Calculated properties

crystal & symmetry & system & theory & result & experimental value \\
\hline
Hf2GeN4 & P4122, no. 91 & - & DFT (r2SCAN) & density 9.48 g/cm³; energy above competing phases 196 meV/atom; cohesive energy 6.22 eV/atom & - \\
Fe2NbSb & Pmn21, no. 31 & - & r²SCAN+rVV10 & density 8.60 g/cm³; energy above competing phases 257 meV/atom; cohesive energy 4.80 eV/atom; states at Fermi level 0.51 per eV per atom & - \\
CaFe2O3 & Pmmn & - & r²SCAN+U & density 4.80 g/cm³; energy above competing phases 31 meV/atom & - \\
(NH4)4P4O12 & Cmce & - & r²SCAN+rVV10 & density 1.86 g/cm³; energy above competing phases -33 meV/atom; cohesive energy 4.25 eV/atom & density 1.81 g/cm³ (ammonium tetrametaphosphate, single crystal, X-ray density, X-ray diffraction) \\
Ca3LaFe4Sn12 & Pm-3n, no. 223 & - & DFT (r2SCAN) & density 6.88 g/cm³; cohesive energy 3.61 eV/atom; states at Fermi level 0.49 per eV per atom & - \\
Ho3Co11B4 & P6/mmm, no. 191 & - & DFT (r2SCAN) & density 9.37 g/cm³; energy above competing phases 33 meV/atom; states at Fermi level 0.65 per eV per atom & - \\
Ca3TiO5 & Pnma, no. 62 & - & DFT (r2SCAN) & density 3.39 g/cm³; energy above competing phases 104 meV/atom; cohesive energy 6.04 eV/atom & - \\
Ga2Ge3Bi5 & R-3m, no. 166 & - & r²SCAN+rVV10 & density 7.51 g/cm³; energy above competing phases 138 meV/atom; cohesive energy 2.96 eV/atom; states at Fermi level 0.14 per eV per atom & - \\
La2MgPtSe5 & P21/c, no. 14 & - & r²SCAN+rVV10 & density 6.77 g/cm³; energy above competing phases 68 meV/atom; cohesive energy 4.98 eV/atom & - \\
MgZnBeO3 & C2/c, no. 15 & - & DFT (r2SCAN) & density 4.04 g/cm³; energy above competing phases 98 meV/atom; cohesive energy 5.01 eV/atom & - \\
GaV3O8 & Cm, no. 8 & - & r²SCAN+U & density 4.26 g/cm³; energy above competing phases 29 meV/atom & - \\
NaRh2NbO6 & P1, no. 1 & - & DFT (r2SCAN) & density 6.20 g/cm³; energy above competing phases 47 meV/atom; cohesive energy 5.31 eV/atom; states at Fermi level 0.05 per eV per atom & - \\
AlTi3N5 & P63/mmc, no. 194 & - & DFT (r2SCAN) & density 3.29 g/cm³; energy above competing phases 302 meV/atom; cohesive energy 6.01 eV/atom & - \\
SnMo2O6 & P21/c, no. 14 & - & r²SCAN+U+rVV10 & density 6.42 g/cm³; energy above competing phases 12 meV/atom & - \\
Ba3Bi2Se6 & R-3m & no spin & DFT (r2SCAN) & density 5.89 g/cm³; cohesive energy 3.79 eV/atom & - \\
Mn2Zn3Sb4 & Pm, no. 6 & - & r²SCAN+rVV10 & density 6.56 g/cm³; energy above competing phases 59 meV/atom; cohesive energy 2.65 eV/atom; states at Fermi level 0.29 per eV per atom & - \\
GaSb3O6 & P63/mcm, no. 193 & - & r²SCAN+rVV10 & density 4.52 g/cm³; energy above competing phases 224 meV/atom; cohesive energy 4.25 eV/atom & - \\
BaCo3N2 & P-3m1, no. 164 & - & DFT (PBEsol) & density 5.92 g/cm³; energy above competing phases 302 meV/atom; states at Fermi level 0.75 per eV per atom & - \\
Tl2MoO6 & P-1, no. 2 & - & DFT (r2SCAN) & density 8.22 g/cm³; energy above competing phases 33 meV/atom; cohesive energy 4.31 eV/atom & - \\
BaCdAlF7 & Cmce & - & DFT (r2SCAN) & density 5.12 g/cm³; cohesive energy 4.88 eV/atom & - \\
CuCd3Os4O13F & Cm, no. 8 & - & r²SCAN+U & density 8.84 g/cm³; energy above competing phases 38 meV/atom; states at Fermi level 0.22 per eV per atom & - \\
Zn3TeSe2 & I-4m2, no. 119 & - & r²SCAN+rVV10 & density 5.50 g/cm³; energy above competing phases 21 meV/atom; cohesive energy 2.87 eV/atom & - \\
Ba12Lu5Bi9O42 & C2/m, no. 12 & - & DFT (LDA) & density 8.20 g/cm³; energy above competing phases 29 meV/atom & - \\
ScHf(CN3)(CN2) & P21/m, no. 11 & - & r²SCAN+rVV10 & density 5.47 g/cm³; energy above competing phases 103 meV/atom; cohesive energy 6.55 eV/atom & - \\
Sr3TaO5 & P63/m, no. 176 & - & DFT (r2SCAN) & density 5.93 g/cm³; energy above competing phases 61 meV/atom; cohesive energy 6.12 eV/atom & - \\
Li4Al3H3 & R-3m, no. 166 & non-spin-polarized & r²SCAN+rVV10 & density 1.63 g/cm³; cohesive energy 2.74 eV/atom; states at Fermi level 0.169 per eV per atom & - \\
MgAlH5 & P21/c & - & DFT (r2SCAN) & density 1.45 g/cm³; energy above competing phases 18 meV/atom; cohesive energy 2.56 eV/atom & - \\
Ta7BiP & C2/m, no. 12 & - & r²SCAN+rVV10 & density 14.51 g/cm³; energy above competing phases 112 meV/atom; cohesive energy 7.36 eV/atom; states at Fermi level 0.62 per eV per atom & - \\
Ba2SrAlN3 & P21/m, no. 11 & non-spin-polarized & DFT (r2SCAN) & density 4.72 g/cm³; cohesive energy 4.30 eV/atom & - \\
Fe5Si3 & I4/mcm & - & DFT (PBEsol) & density 6.94 g/cm³; energy above competing phases 69 meV/atom; states at Fermi level 0.71 per eV per atom & Fe5Si3 (P63/mcm): density 6.474 g/cm³ (X-ray) \\
K18BiP5 & P-6m2 & - & r²SCAN+rVV10 & density 2.06 g/cm³; energy above competing phases 11 meV/atom; cohesive energy 1.92 eV/atom & - \\
Co2NbTe6 & C2/m, no. 12 & - & r²SCAN+rVV10 & density 7.16 g/cm³; energy above competing phases 51 meV/atom; cohesive energy 3.79 eV/atom; states at Fermi level 0.19 per eV per atom & - \\